monoclinic zirconia, Cr substitutional on Zr (CrZr), charge -2, spin 2, about C1 symmetry, nucleus: O with 3 Zr at 2.06 to 2.15 Å, 3.32 Å from the atom with the most spin by r2SCAN on HSE06 geometries (remark: in a test radical the isotropic part was over 25% off the all-electron value) => a$_{iso}$(¹⁷O) -1.57 MHz, uniaxial hyperfine constant b of the oxygen-17 nucleus (A∥ = a + 2b) -0.58 MHz
beta-silicon nitride, pair made of a C substitutional on N and a Mg substitutional on Si (CN–MgSi), charge 0, spin 1/2, on the N site with 3 Si at a mean 1.73 Å, about C1 symmetry, nucleus: Si with 3 N at 1.71 to 1.73 Å and 1 C at 1.91 Å, 1.91 Å from the atom with the most spin, the lower in isotropic coupling's size of 2 such by HSE06 (remark: the isotropic part lacks core polarization) => Fermi-contact hyperfine coupling a for silicon-29 16.2 MHz, axial component b of the ²⁹Si hyperfine tensor (A∥ = a + 2b) -2.07 MHz
a 3-atom Co cluster on bare cubic TaN(100), distorted, lowest form found, unreacted with the surface by RPBE (remark: the same calculation in r2SCAN+rVV10 missed its lab check; the intact adatom is only metastable; a soft, vacancy-free slab, unlike the real crystal) => E$_{b}$/n relative to isolated adatoms (positive = attractive) 0.48 eV, dissociation energy for loss of one atom as an isolated adatom 0.79 eV
ZrSiO4 (I41/amd), P on Si's site, charge -2, spin 1/2, about C1 symmetry, nucleus: Zr with 8 O at 2.10 to 2.34 Å, 3.1 Å from the atom with the most spin by HSE06 (remark: this charge is never the stable one; the isotropic part lacks core polarization) => anisotropic component (A∥ − A$_{iso}$)/2 of the ⁹¹Zr hyperfine tensor -1.24 MHz